Simulation summary

crystal & space group & theory & electronic part of the relative permittivity (εel) & vibrational part of the static dielectric constant & refr. index & birefringence Δn & reflectance in the transparent region below the gap & electronic polarizability αe [Å³ per formula unit] \\
\hline
Hf2AgTeO8 & Cmmm & r²SCAN and HSE06 & 4.80 & 12.2 & 2.19 & 0.355 & 0.139 & 19.7 \\